Calculated properties

r2SCAN+rVV10 predicts that Br2Cl4Rb2Rh in I4/mmm, no. 139 has a Vzz(Rb) of -0.17 ×10²¹ V/m², a quadrupole asymmetry parameter for rubidium of 0.00, a Rb quadrupolar coupling magnitude of 0.533 MHz, a highest-frequency Rb NQR line of 0.266 MHz, a Vzz(Rh) of 9.53 ×10²¹ V/m² and a quadrupole asymmetry parameter for rhodium of 0.00.
r2SCAN+U predicts that BaCa2VF8 in P2/m has a saturation magnetic polarisation Js of 0.20 T.